reaction Ru(EtCp)2* → Ru(EtCp)* + (EtCp)* on Ru(0001) precovered with 7.5 CO per nm², simulation cell of 1.59 nm² in the surface plane by rev-vdW-DF2 (remark: this method missed its lab check on clean surfaces' barriers; the clean surface's value is doubtful; DFT didn't follow the whole path) → change in transition-state energy from the clean surface, with both energies relative to the gas -0.88 eV
reaction Ir(CH2CHCHCH2)(Cp)* → Ir(CH2CHCHCH2)* + (Cp)* on Ir(111) precovered with 1.9 (Cp) per nm², simulation cell of 1.61 nm² in the surface plane by r2SCAN+rVV10//rev-vdW-DF2 (remark: the same calculation in rev-vdW-DF2 missed its lab check on clean surfaces' barriers; the layer has a lower arrangement that the search missed; DFT didn't follow the whole path; it binds differently on the clean surface; the clean surface's value is doubtful) → change in transition-state energy from the clean surface, with both energies relative to the gas 0.69 eV
O elimination from adsorbed MoO₂(acac)2, giving MoO(acac)2* and O*, on Mo(110) at an H precoverage of 4.6 nm⁻², 1.75 nm² cell, acac: acetylacetonate by RPBE//rev-vdW-DF2 (remark: it binds differently on the clean surface) → change in transition-state energy from the clean surface, with both energies relative to the gas -0.07 eV
SiH₃–H bond-breaking step SiH₄* → SiH₃* + H* on Si-terminated NiSi₂(111) with 5.2 CH₂CHCH₂ nm⁻² preadsorbed, simulation cell of 1.15 nm² in the surface plane by r2SCAN+rVV10//rev-vdW-DF2 (remark: the same calculation in rev-vdW-DF2 missed its lab check on clean surfaces' barriers; the layer has a lower arrangement that the search missed; the surface itself rearranges; the search may have missed a lower arrangement of the layer; it binds differently on the clean surface) → change in transition-state energy from the clean surface, with both energies relative to the gas 0.59 eV
reaction Ru(EtCp)2* + H* → Ru(EtCp)* + EtCpH* on Al-terminated RuAl(100) precovered with 13.6 H per nm², 1.61 nm² cell, EtCpH: 1-ethylcyclopentadiene by rev-vdW-DF2 (remark: this method missed its lab check on clean surfaces' barriers; only an estimate, as no saddle converged; it binds differently on the clean surface; the clean surface's cell may differ in width; the clean surface's value is doubtful) → change in transition-state energy from the clean surface, with both energies relative to the gas -1.51 eV
Rh(acac)(CO)₂* → Rh(CO)₂* + acac* (acac = acetylacetonate) on Rh(211) with a preadsorbed NH layer of 7.9 per nm², 1.78 nm² cell, acac: acetylacetonate by rev-vdW-DF2 (remark: this method missed its lab check on clean surfaces' barriers; DFT didn't follow the whole path; it binds differently on the clean surface) → change in transition-state energy from the clean surface, with both energies relative to the gas 3.22 eV
the reaction Ti(N(CH3)2)2Cl2* → Ti(CH3NCH2)(N(CH3)2)Cl2* + H* on Si-terminated C54-TiSi2(111) precovered with 7.3 CH3 per nm², 1.36 nm² cell by RPBE//rev-vdW-DF2 (remark: the layer has a lower arrangement that the search missed; the surface itself rearranges; counts from the reactant's rearranged layer; may include a further rebuilding of the surface; it binds differently on the clean surface) → change in transition-state energy from the clean surface, with both energies relative to the gas 0.99 eV
elementary step SiH₂I₂* → SiHI₂* + H* on the Co/Si-terminated CoSi(100) surface precovered by 1.3 iPr-amd nm⁻², 1.56 nm² cell, iPr-amd: N,N'-diisopropylacetamidinate by optB88-vdW//rev-vdW-DF2 (remark: the same calculation in rev-vdW-DF2 missed its lab check on clean surfaces' barriers; the clean surface's cell may differ in width; the clean surface's value is doubtful) → change in transition-state energy from the clean surface, with both energies relative to the gas -0.03 eV
reaction Ni(CH2CHCH2)(Cp)* → Ni(CH2CCH2)(Cp)* + H* on Ni-terminated δ-Ni2Si(100) (axes b < a < c) precovered with 7.6 H per nm², simulation cell of 1.05 nm² in the surface plane by rev-vdW-DF2 (remark: this method missed its lab check on clean surfaces' barriers; the surface itself rearranges; the layer rearranges into a higher form than its reference, and a lower one may exist; only an estimate, as no saddle converged; it binds differently on the clean surface) → change in transition-state energy from the clean surface, with both energies relative to the gas 0.82 eV
reaction RhF6* + H* → RhF5* + HF* on Si-terminated MnP-type RhSi(011) (axes b < a < c) precovered with 12.6 H per nm², simulation cell of 1.58 nm² in the surface plane by rev-vdW-DF2 (remark: this method missed its lab check on clean surfaces' barriers; the layer rearranges into a higher form than its reference, and a lower one may exist; only an estimate, as no saddle converged; the clean surface's value is doubtful) → change in transition-state energy from the clean surface, with both energies relative to the gas 1.56 eV